Relaxed structures from a DFT study of the etch step (*Ge)SiH2Cl + HF(g) + H2O(g) → *GeH + H2O(g) + SiH2ClF(g) (HF breaking the last Si-Ge back bond, with H2O as the proton's relay) on Ge(111), with one H on each top Ge atom

They can include metastable forms, forms that only their symmetry keeps from distorting, and reference structures, such as a clean host or a free molecule. Many lattices were held, and may come from another functional. Learned potentials proposed many of the starting structures, and made any amorphous part.

A slab (1 Cl, 1 F, 54 Ge, 22 H, 1 O and 1 Si atoms), relaxed in r2SCAN+rVV10 with the first 27 atoms held:
80
Lattice="11.9997 0 0 -5.9999 10.3921 0 0 0 27.5" pbc="T T F"
H 0 0 6
H 4 0 6
H 8 0 6
H -2 3.464 6
H 2 3.464 6
H 6 3.464 6
H -4 6.928 6
H 0 6.928 6
H 4 6.928 6
Ge 0 0 7.541
Ge 4 0 7.541
Ge 8 0 7.541
Ge -2 3.464 7.541
Ge 2 3.464 7.541
Ge 6 3.464 7.541
Ge -4 6.928 7.541
Ge 0 6.928 7.541
Ge 4 6.928 7.541
Ge 0 2.309 8.358
Ge 4 2.309 8.358
Ge 8 2.309 8.358
Ge -2 5.773 8.358
Ge 2 5.773 8.358
Ge 6 5.773 8.358
Ge -4 9.237 8.358
Ge 0 9.237 8.358
Ge 4 9.237 8.358
Ge 0.002 2.313 10.79
Ge 4.008 2.312 10.784
Ge 7.999 2.317 10.793
Ge -1.998 5.773 10.797
Ge 2 5.773 10.799
Ge 6.001 5.782 10.803
Ge -4.007 9.223 10.795
Ge 0.005 9.233 10.798
Ge 4.006 9.231 10.802
Ge 2.011 1.148 11.566
Ge 6.004 1.153 11.604
Ge 9.999 1.155 11.594
Ge 0.001 4.618 11.623
Ge 4.004 4.617 11.612
Ge 8.002 4.623 11.624
Ge -1.998 8.082 11.613
Ge 2.006 8.079 11.63
Ge 5.997 8.081 11.665
Ge 2.022 1.154 13.985
Ge 6.001 1.156 14.045
Ge 10.005 1.16 14.03
Ge 0.007 4.616 14.069
Ge 4 4.625 14.055
Ge 7.998 4.627 14.069
Ge -1.999 8.077 14.056
Ge 2.006 8.07 14.081
Ge 6.003 8.086 14.135
Ge 0.028 0.041 14.804
Ge 8.008 0.005 14.824
Ge 2.006 3.435 14.82
Ge 6 3.461 14.844
Ge 10 3.461 14.84
Ge -1.999 10.391 14.822
Ge -3.986 6.926 14.883
Ge -0.003 6.925 14.861
Ge 4 6.922 14.919
H 0.11 0.201 16.335
H 3.976 0.022 16.371
H 8.009 0.052 16.376
H 1.987 3.336 16.364
H 6.001 3.445 16.395
H 10.005 3.423 16.394
H -3.949 6.906 16.429
H -0.018 6.924 16.409
Si 3.69 6.497 17.245
H 2.775 5.331 17.294
H 10.438 0.911 17.705
F 5.802 8.557 17.696
H 4.912 6.19 18.01
H 5.357 9.368 17.967
Cl 2.592 7.977 18.213
H 3.572 10.188 18.312
O 10.445 0.211 18.369

A slab (1 Cl, 1 F, 54 Ge, 22 H, 1 O and 1 Si atoms), relaxed in r2SCAN+rVV10 with the first 27 atoms held:
80
Lattice="11.9997 0 0 -5.9999 10.3921 0 0 0 27.5" pbc="T T F"
H 0 0 6
H 4 0 6
H 8 0 6
H -2 3.464 6
H 2 3.464 6
H 6 3.464 6
H -4 6.928 6
H 0 6.928 6
H 4 6.928 6
Ge 0 0 7.541
Ge 4 0 7.541
Ge 8 0 7.541
Ge -2 3.464 7.541
Ge 2 3.464 7.541
Ge 6 3.464 7.541
Ge -4 6.928 7.541
Ge 0 6.928 7.541
Ge 4 6.928 7.541
Ge 0 2.309 8.358
Ge 4 2.309 8.358
Ge 8 2.309 8.358
Ge -2 5.773 8.358
Ge 2 5.773 8.358
Ge 6 5.773 8.358
Ge -4 9.237 8.358
Ge 0 9.237 8.358
Ge 4 9.237 8.358
Ge 0.004 2.317 10.796
Ge 3.998 2.325 10.801
Ge 7.998 2.316 10.794
Ge -1.995 5.77 10.798
Ge 2.008 5.767 10.798
Ge 5.992 5.765 10.795
Ge -4.006 9.231 10.792
Ge 0.007 9.231 10.797
Ge 4 9.227 10.791
Ge 2.004 1.15 11.602
Ge 5.998 1.153 11.601
Ge 10.002 1.151 11.591
Ge 0.007 4.621 11.635
Ge 8.002 4.622 11.621
Ge -2 8.084 11.602
Ge 2.007 8.072 11.62
Ge 5.998 8.07 11.607
Ge 4.001 4.626 11.661
Ge 2.029 1.173 14.046
Ge 5.978 1.179 14.047
Ge 10.003 1.163 14.038
Ge 5.917 7.991 14.048
Ge -2 8.07 14.04
Ge 0.012 4.619 14.087
Ge 8 4.62 14.066
Ge 4.005 4.73 14.12
Ge 2.106 7.984 14.063
Ge 1.987 10.343 14.713
Ge 6.023 10.341 14.714
Ge 5.988 3.484 14.849
Ge 0.018 6.949 14.823
Ge 7.986 6.94 14.827
Ge -1.994 10.373 14.833
Ge -1.997 3.465 14.85
Ge 2.032 3.475 14.852
Ge 4.024 6.948 15.238
H -5.975 10.349 16.318
H 1.992 10.37 16.32
H 2.003 3.395 16.405
H 6.042 3.433 16.4
H 9.999 3.426 16.403
H 7.99 6.94 16.38
H -0.029 6.966 16.375
H -1.993 10.385 16.384
H 4.836 9.902 16.947
H 3.181 9.963 16.946
H 2.016 5.914 17.225
O 4.001 9.701 17.499
H 4.354 5.076 17.691
H 3.945 8.725 17.708
Si 3.182 5.852 18.107
F 3.619 7.362 18.552
Cl 2.529 5.065 19.889

A slab (1 Cl, 1 F, 54 Ge, 22 H, 1 O and 1 Si atoms), relaxed in r2SCAN+rVV10 with the first 27 atoms held:
80
Lattice="11.9997 0 0 -5.9999 10.3921 0 0 0 27.5" pbc="T T F"
H 0 0 6
H 4 0 6
H 8 0 6
H -2 3.464 6
H 2 3.464 6
H 6 3.464 6
H -4 6.928 6
H 0 6.928 6
H 4 6.928 6
Ge 0 0 7.541
Ge 4 0 7.541
Ge 8 0 7.541
Ge -2 3.464 7.541
Ge 2 3.464 7.541
Ge 6 3.464 7.541
Ge -4 6.928 7.541
Ge 0 6.928 7.541
Ge 4 6.928 7.541
Ge 0 2.309 8.358
Ge 4 2.309 8.358
Ge 8 2.309 8.358
Ge -2 5.773 8.358
Ge 2 5.773 8.358
Ge 6 5.773 8.358
Ge -4 9.237 8.358
Ge 0 9.237 8.358
Ge 4 9.237 8.358
Ge 0.004 2.32 10.796
Ge 4.003 2.325 10.801
Ge 7.998 2.315 10.793
Ge -1.995 5.771 10.796
Ge 2.008 5.77 10.798
Ge 5.992 5.768 10.795
Ge -4.005 9.233 10.794
Ge 0.009 9.23 10.796
Ge 4 9.227 10.791
Ge 2.005 1.154 11.599
Ge 6.001 1.15 11.601
Ge 10.003 1.151 11.589
Ge 0.008 4.623 11.633
Ge 8.002 4.623 11.613
Ge -1.998 8.084 11.6
Ge 2.007 8.074 11.622
Ge 5.998 8.073 11.613
Ge 4.001 4.627 11.659
Ge 2.035 1.175 14.045
Ge 5.982 1.177 14.047
Ge 10.006 1.166 14.036
Ge -1.997 8.07 14.039
Ge 0.01 4.621 14.083
Ge 8.001 4.622 14.056
Ge 4.007 4.732 14.116
Ge 2.107 7.984 14.067
Ge 5.911 7.991 14.055
Ge 1.993 10.344 14.716
Ge 6.025 10.345 14.71
Ge -1.999 3.468 14.848
Ge 2.033 3.479 14.847
Ge 5.99 3.484 14.84
Ge 0.02 6.948 14.828
Ge 7.986 6.941 14.822
Ge -1.99 10.372 14.834
Ge 4.019 6.942 15.25
H -5.979 10.359 16.316
H 2.004 10.376 16.324
H 2.002 3.412 16.402
H 6.048 3.437 16.391
H 9.994 3.435 16.401
H -4.002 6.93 16.376
H -0.021 6.959 16.381
H -1.99 10.383 16.386
H 4.843 9.918 16.946
H 3.185 9.961 16.95
H 2.044 5.936 17.378
O 4.011 9.71 17.502
H 4.386 5.064 17.717
H 3.972 8.735 17.718
Si 3.254 5.859 18.201
F 3.74 7.366 18.597
Cl 2.701 5.091 20.021

A slab (1 Cl, 1 F, 54 Ge, 22 H, 1 O and 1 Si atoms), relaxed in r2SCAN+rVV10 with the first 27 atoms held:
80
Lattice="11.9997 0 0 -5.9999 10.3921 0 0 0 27.5" pbc="T T F"
H 0 0 6
H 4 0 6
H 8 0 6
H -2 3.464 6
H 2 3.464 6
H 6 3.464 6
H -4 6.928 6
H 0 6.928 6
H 4 6.928 6
Ge 0 0 7.541
Ge 4 0 7.541
Ge 8 0 7.541
Ge -2 3.464 7.541
Ge 2 3.464 7.541
Ge 6 3.464 7.541
Ge -4 6.928 7.541
Ge 0 6.928 7.541
Ge 4 6.928 7.541
Ge 0 2.309 8.358
Ge 4 2.309 8.358
Ge 8 2.309 8.358
Ge -2 5.773 8.358
Ge 2 5.773 8.358
Ge 6 5.773 8.358
Ge -4 9.237 8.358
Ge 0 9.237 8.358
Ge 4 9.237 8.358
Ge -0.005 2.312 10.795
Ge 4.002 2.309 10.788
Ge 8.003 2.307 10.795
Ge -2 5.773 10.793
Ge 2.003 5.775 10.8
Ge 5.997 5.774 10.797
Ge -4.003 9.234 10.79
Ge 0.005 9.233 10.794
Ge 3.997 9.239 10.8
Ge 2.001 1.153 11.589
Ge 6.001 1.152 11.602
Ge 10.002 1.153 11.629
Ge 0.002 4.621 11.615
Ge 4.001 4.612 11.619
Ge 8.001 4.618 11.608
Ge -1.999 8.083 11.606
Ge 2.003 8.081 11.635
Ge 6 8.084 11.617
Ge 2.007 1.146 14.019
Ge 6.008 1.148 14.039
Ge 8.006 4.617 14.049
Ge -1.998 8.083 14.047
Ge 9.997 1.152 14.078
Ge 0 4.619 14.06
Ge 4.007 4.612 14.063
Ge 2.002 8.088 14.086
Ge 6.006 8.085 14.063
Ge 0.017 0.008 14.833
Ge 4.005 0.002 14.825
Ge 1.999 3.444 14.819
Ge 6.013 3.452 14.831
Ge -3.994 6.924 14.84
Ge 4.011 6.924 14.833
Ge 7.996 0.004 14.868
Ge -1.997 3.464 14.852
Ge -0.004 6.929 14.85
H 3.993 0.013 16.376
H 7.958 0.03 16.411
H 0.109 0.054 16.38
H 1.977 3.379 16.373
H 6.033 3.437 16.382
H -1.996 3.482 16.402
H -3.99 6.918 16.391
H -0.044 6.937 16.4
H 4.054 6.904 16.371
H 1.88 5.804 17.453
H 4.039 4.586 17.571
O 4.016 9.201 17.74
H 4.875 9.586 17.942
Si 2.964 5.278 18.295
H 3.939 8.448 18.338
F 3.612 6.516 19.078
Cl 2.177 4.016 19.684

A slab (1 Cl, 1 F, 54 Ge, 22 H, 1 O and 1 Si atoms), relaxed in r2SCAN+rVV10 with the first 27 atoms held:
80
Lattice="11.9997 0 0 -5.9999 10.3921 0 0 0 27.5" pbc="T T F"
H 0 0 6
H 4 0 6
H 8 0 6
H -2 3.464 6
H 2 3.464 6
H 6 3.464 6
H -4 6.928 6
H 0 6.928 6
H 4 6.928 6
Ge 0 0 7.541
Ge 4 0 7.541
Ge 8 0 7.541
Ge -2 3.464 7.541
Ge 2 3.464 7.541
Ge 6 3.464 7.541
Ge -4 6.928 7.541
Ge 0 6.928 7.541
Ge 4 6.928 7.541
Ge 0 2.309 8.358
Ge 4 2.309 8.358
Ge 8 2.309 8.358
Ge -2 5.773 8.358
Ge 2 5.773 8.358
Ge 6 5.773 8.358
Ge -4 9.237 8.358
Ge 0 9.237 8.358
Ge 4 9.237 8.358
Ge -0.001 2.313 10.793
Ge 3.999 2.314 10.795
Ge 7.997 2.307 10.79
Ge -1.997 5.779 10.799
Ge 2.001 5.773 10.795
Ge 6 5.771 10.797
Ge -3.99 9.232 10.799
Ge -0.006 9.235 10.793
Ge 4.003 9.238 10.793
Ge 1.999 1.153 11.601
Ge 5.998 1.152 11.607
Ge 10.001 1.155 11.609
Ge 0.003 4.619 11.615
Ge 4 4.62 11.625
Ge 8.003 4.614 11.604
Ge -1.993 8.082 11.647
Ge 2.001 8.085 11.598
Ge 6.005 8.082 11.612
Ge 2.014 1.154 14.039
Ge 5.995 1.154 14.047
Ge 8.004 4.611 14.042
Ge 1.995 8.08 14.036
Ge 9.99 1.159 14.052
Ge 0.004 4.619 14.057
Ge 4.003 4.608 14.075
Ge -1.986 8.081 14.102
Ge 6.012 8.07 14.059
Ge 0.004 0.003 14.809
Ge -1.996 3.466 14.844
Ge 6.014 3.457 14.848
Ge -3.986 6.907 14.84
Ge 3.998 6.928 14.838
Ge 1.995 10.387 14.833
Ge 4.003 0.007 14.859
Ge 1.996 3.453 14.853
Ge 0.018 6.919 14.865
H 0.001 0.029 16.371
H 3.993 0.081 16.403
H 1.995 3.413 16.403
H 6.03 3.441 16.397
H -2 3.463 16.393
H 8.003 6.847 16.38
H 0.077 6.896 16.406
H 1.995 10.391 16.382
Si 3.83 7.054 17.202
H -4.615 9.633 17.537
F -1.946 8.089 17.574
H 3.644 8.46 17.637
H 2.728 6.217 17.73
H -2.802 8.449 17.814
Cl 5.572 6.379 18.125
H 7.106 8.282 18.208
O -4.252 9.008 18.179

A slab (1 Cl, 1 F, 54 Ge, 22 H, 1 O and 1 Si atoms), relaxed in r2SCAN+rVV10 with the first 27 atoms held:
80
Lattice="11.9997 0 0 -5.9999 10.3921 0 0 0 27.5" pbc="T T F"
H 0 0 6
H 4 0 6
H 8 0 6
H -2 3.464 6
H 2 3.464 6
H 6 3.464 6
H -4 6.928 6
H 0 6.928 6
H 4 6.928 6
Ge 0 0 7.541
Ge 4 0 7.541
Ge 8 0 7.541
Ge -2 3.464 7.541
Ge 2 3.464 7.541
Ge 6 3.464 7.541
Ge -4 6.928 7.541
Ge 0 6.928 7.541
Ge 4 6.928 7.541
Ge 0 2.309 8.358
Ge 4 2.309 8.358
Ge 8 2.309 8.358
Ge -2 5.773 8.358
Ge 2 5.773 8.358
Ge 6 5.773 8.358
Ge -4 9.237 8.358
Ge 0 9.237 8.358
Ge 4 9.237 8.358
Ge -0.002 2.313 10.795
Ge 4.001 2.312 10.795
Ge 7.999 2.308 10.795
Ge -2 5.768 10.795
Ge 2.002 5.773 10.797
Ge 6.002 5.773 10.798
Ge -4.001 9.241 10.794
Ge 0.002 9.238 10.789
Ge 4.005 9.24 10.795
Ge 2.002 1.158 11.607
Ge 6 1.151 11.61
Ge 10 1.156 11.616
Ge 0.003 4.619 11.619
Ge 4.003 4.62 11.622
Ge 8 4.616 11.621
Ge -1.997 8.081 11.596
Ge 2.003 8.083 11.603
Ge 6.004 8.08 11.618
Ge 1.999 1.157 14.046
Ge -1.989 8.082 14.033
Ge 2.003 8.086 14.043
Ge 6.004 1.152 14.052
Ge 9.998 1.156 14.059
Ge 0 4.615 14.063
Ge 4.001 4.613 14.07
Ge 8 4.609 14.067
Ge 6.005 8.087 14.064
Ge 0.003 0.008 14.838
Ge -3.982 6.927 14.827
Ge 0.006 6.928 14.834
Ge 4.002 6.928 14.849
Ge -2.001 10.388 14.826
Ge -1.997 3.46 14.857
Ge 1.999 3.459 14.855
Ge 6.002 3.453 14.857
Ge 2.003 10.39 14.85
H 0.008 0.024 16.383
H 2.001 3.444 16.404
H 6.01 3.414 16.403
H -1.992 3.456 16.405
H -3.936 6.942 16.379
H -0.003 6.943 16.384
H -2.011 10.369 16.379
H 2.001 10.383 16.399
Si 3.855 7.01 17.217
H 2.638 6.316 17.7
H 3.901 8.401 17.721
H -4.249 8.977 17.808
Cl 5.473 6.007 18.068
H 6.814 7.919 18.418
O -4.849 8.818 18.545
F 11.212 0.102 18.705
H 5.948 9.887 18.675

A slab (1 Cl, 1 F, 54 Ge, 22 H, 1 O and 1 Si atoms), relaxed in r2SCAN+rVV10 with the first 27 atoms held:
80
Lattice="11.9997 0 0 -5.9999 10.3921 0 0 0 27.5" pbc="T T F"
H 0 0 6
H 4 0 6
H 8 0 6
H -2 3.464 6
H 2 3.464 6
H 6 3.464 6
H -4 6.928 6
H 0 6.928 6
H 4 6.928 6
Ge 0 0 7.541
Ge 4 0 7.541
Ge 8 0 7.541
Ge -2 3.464 7.541
Ge 2 3.464 7.541
Ge 6 3.464 7.541
Ge -4 6.928 7.541
Ge 0 6.928 7.541
Ge 4 6.928 7.541
Ge 0 2.309 8.358
Ge 4 2.309 8.358
Ge 8 2.309 8.358
Ge -2 5.773 8.358
Ge 2 5.773 8.358
Ge 6 5.773 8.358
Ge -4 9.237 8.358
Ge 0 9.237 8.358
Ge 4 9.237 8.358
Ge -0.001 2.314 10.796
Ge 3.998 2.314 10.796
Ge 8.001 2.303 10.786
Ge -1.996 5.769 10.794
Ge 2.002 5.774 10.802
Ge 5.997 5.776 10.797
Ge -4.004 9.237 10.791
Ge 0.007 9.232 10.796
Ge 4.002 9.233 10.799
Ge 2 1.153 11.603
Ge 6.001 1.152 11.601
Ge 10.001 1.152 11.609
Ge 0.005 4.62 11.63
Ge 4.002 4.621 11.633
Ge 7.999 4.611 11.591
Ge -2.001 8.083 11.599
Ge 2.006 8.079 11.634
Ge 6.004 8.082 11.628
Ge 1.99 1.164 14.042
Ge 6.014 1.157 14.041
Ge 10.006 1.151 14.049
Ge 8.004 4.601 14.023
Ge -2.002 8.074 14.04
Ge 0.003 4.617 14.079
Ge 4.005 4.628 14.084
Ge 2.015 8.076 14.087
Ge 6.008 8.089 14.077
Ge 4.003 0.007 14.795
Ge 8.008 0.002 14.848
Ge 6.011 3.461 14.843
Ge 9.997 3.457 14.839
Ge -0.006 6.933 14.847
Ge 8.008 6.898 14.816
Ge 0.004 0.01 14.856
Ge 2.007 3.459 14.858
Ge 4.023 6.933 14.9
H 7.999 0.023 16.397
H -0.004 0.054 16.397
H 4.036 0.051 16.358
H 2.003 3.401 16.403
H 6.041 3.446 16.393
H 9.976 3.462 16.389
H 8.044 6.806 16.359
H -0.074 6.963 16.398
Si 4.092 6.959 17.282
H -2.357 9.198 17.582
H 5.24 6.183 17.795
H 4.07 8.34 17.804
F 6.757 8.496 17.819
H -2.282 7.694 17.876
Cl 2.376 6.022 17.971
H -4.293 8.474 17.963
O -2.721 8.506 18.156

A slab (1 Cl, 1 F, 54 Ge, 22 H, 1 O and 1 Si atoms), relaxed in r2SCAN+rVV10 with the first 27 atoms held:
80
Lattice="11.9997 0 0 -5.9999 10.3921 0 0 0 27.5" pbc="T T F"
H 0 0 6
H 4 0 6
H 8 0 6
H -2 3.464 6
H 2 3.464 6
H 6 3.464 6
H -4 6.928 6
H 0 6.928 6
H 4 6.928 6
Ge 0 0 7.541
Ge 4 0 7.541
Ge 8 0 7.541
Ge -2 3.464 7.541
Ge 2 3.464 7.541
Ge 6 3.464 7.541
Ge -4 6.928 7.541
Ge 0 6.928 7.541
Ge 4 6.928 7.541
Ge 0 2.309 8.358
Ge 4 2.309 8.358
Ge 8 2.309 8.358
Ge -2 5.773 8.358
Ge 2 5.773 8.358
Ge 6 5.773 8.358
Ge -4 9.237 8.358
Ge 0 9.237 8.358
Ge 4 9.237 8.358
Ge 0.004 2.309 10.784
Ge 4.008 2.305 10.792
Ge 7.997 2.308 10.796
Ge -1.998 5.778 10.797
Ge 2 5.777 10.796
Ge 6.002 5.777 10.795
Ge -3.995 9.232 10.8
Ge -0.003 9.235 10.802
Ge 3.998 9.234 10.798
Ge 6.004 1.15 11.63
Ge 2.004 1.155 11.595
Ge 10.006 1.156 11.593
Ge 0.002 4.615 11.601
Ge 4.003 4.617 11.6
Ge 8.003 4.62 11.61
Ge -1.997 8.081 11.643
Ge 1.999 8.084 11.63
Ge 6.001 8.083 11.625
Ge 2.017 1.15 14.026
Ge 10.01 1.154 14.024
Ge 0.003 4.618 14.038
Ge 4.004 4.609 14.042
Ge 5.998 1.144 14.079
Ge 8.005 4.618 14.053
Ge -1.993 8.083 14.095
Ge 1.988 8.081 14.081
Ge 6.01 8.089 14.076
Ge 0.014 0.021 14.828
Ge 8.023 0.009 14.838
Ge -1.991 3.455 14.826
Ge 2 3.455 14.822
Ge 6.009 3.46 14.841
Ge 4.002 6.923 14.836
Ge 3.994 0.003 14.868
Ge -3.996 6.92 14.862
Ge 0 6.904 14.871
H 0.039 0.066 16.374
H 3.923 0.052 16.408
H 8.112 0.063 16.38
H 10.005 3.428 16.378
H 2.01 3.451 16.374
H 6.016 3.465 16.393
H 0 6.812 16.41
H 7.99 6.902 16.412
Si 3.925 6.729 17.199
F -0.032 9.189 17.328
H 4.87 5.712 17.717
H 2.556 6.425 17.681
H 0.6 9.477 17.994
Cl 4.477 8.52 18.128
H 2.515 9.537 18.831
H 7.841 0.519 18.898
O 1.672 9.973 19.036
